Calculated properties

We ran WC on intermetallic Ag$_4$AuSn (C2/m) (remark: doubtful: it includes the strain energy of another functional's geometry) and found that its ΔE$_{mix}$ vs. C2/m Ag$_5$Sn and C2/m Au$_5$Sn is -21.34 meV atom⁻¹.